compound	system	method	result
gaseous In(OEt)3	-	PBE0-D3(BJ)	total dipole moment 0.14 D; energy of the highest occupied molecular orbital -7.54 eV; theoretical E_gap (HOMO-LUMO) 5.98 eV; zero-point vibrational energy 549.7 kJ mol⁻¹; S°_298 520 J/(mol K); harmonic vibrational frequency of the most intense IR band 1133 1/cm
gaseous AgCl(CNMe)	name: chloro(methyl isocyanide)silver	ωB97M-V without VV10//ωB97X-D3(BJ)	total dipole moment 11.80 D
gaseous FeI2(CO)	name: carbonyldiiodoiron	ωB97M-V without VV10//ωB97X-D3(BJ)	total dipole moment 2.92 D
gaseous Ag(hfac)(PF3)	hfac: hexafluoroacetylacetonato	PBE0-D3(BJ)	total dipole moment 4.40 D; energy of the highest occupied molecular orbital -7.50 eV; theoretical E_gap (HOMO-LUMO) 5.21 eV; zero-point vibrational energy 202.1 kJ mol⁻¹; S°_298 607 J/(mol K); harmonic vibrational frequency of the most intense IR band 1715 1/cm
gaseous BHEt2	name: diethylborane	ωB97M-V without VV10//ωB97X-D3(BJ)	total dipole moment 0.52 D
gaseous Zr(allyl)(NMe2)3	-	PBE0-D3(BJ)	total dipole moment 0.75 D; energy of the highest occupied molecular orbital -5.61 eV; theoretical E_gap (HOMO-LUMO) 4.92 eV; zero-point vibrational energy 821.8 kJ mol⁻¹; S°_298 609 J/(mol K); harmonic vibrational frequency of the most intense IR band 2958 1/cm
isolated neutral Ti–Ag atom pair	lowest electronic state found, positive when Ag carries the partial positive charge	scalar-relativistic r2SCAN	dipole moment μ at an interatomic distance of 1.2 Å -3.13 D; dipole moment μ at an interatomic distance of 1.3 Å -3.50 D; dipole moment μ at an interatomic distance of 1.4 Å -0.49 D; dipole moment μ at an interatomic distance of 1.5 Å -0.86 D; dipole moment μ at an interatomic distance of 1.6 Å -1.19 D; dipole moment μ at an interatomic distance of 1.8 Å -1.68 D
gaseous SnCl3(NHMe)	name: trichloro(methylamido)tin	ωB97M-V without VV10//ωB97X-D3(BJ)	total dipole moment 2.69 D
gaseous Rh(thd)(C2H4)2	thd: 2,2,6,6-tetramethyl-3,5-heptanedionato	PBE0-D3(BJ)	total dipole moment 1.44 D; energy of the highest occupied molecular orbital -5.95 eV; theoretical E_gap (HOMO-LUMO) 4.82 eV; zero-point vibrational energy 1030.7 kJ mol⁻¹; S°_298 622 J/(mol K); harmonic vibrational frequency of the most intense IR band 1628 1/cm
gaseous SiI(OH)3	-	ωB97X-D3(BJ)	permanent dipole moment 0.64 D
gaseous SiHCl2SiCl3	-	ωB97X-D3(BJ)	permanent dipole moment 0.90 D
gaseous ZnHCl	-	PBE0-D3(BJ)	total dipole moment 1.76 D; energy of the highest occupied molecular orbital -8.93 eV; theoretical E_gap (HOMO-LUMO) 8.27 eV; zero-point vibrational energy 20.2 kJ mol⁻¹; S°_298 244 J/(mol K); harmonic vibrational frequency of the most intense IR band 457 1/cm
gaseous AlH2Br	-	ωB97X-D3(BJ)	permanent dipole moment 1.27 D
gaseous BMe(OMe)2	name: dimethoxy(methyl)borane	ωB97M-V without VV10//ωB97X-D3(BJ)	total dipole moment 1.42 D
gaseous HfI(NMe2)	name: (dimethylamido)iodohafnium	ωB97M-V without VV10//ωB97X-D3(BJ)	total dipole moment 3.61 D
gaseous Al(OSiH2OSiH2CH3)(CH3CH(CH3)O)(CH3)	-	ωB97X-D3(BJ)	permanent dipole moment 1.72 D